At the r2SCAN level, Ta3B2S3 (P3m1) shows an electron-phonon-coupling-weighted log-average phonon energy of 22.4 meV, an intrinsic London penetration depth calculated with r²SCAN of 66 nm, a clean-limit coherence length (r2SCAN) of 3944 nm and a λ⟨ω²⟩ (r2SCAN) of 413 meV². According to Meep, on r2SCAN with the gap of HSE06, ullmannite-type IrSbSe has an extinction ratio of the wire-grid polariser at a wavelength of 365 nm of 53.2 dB and an optical transmission through the wire-grid polarizer (WGP) at 365 nm of 55 %.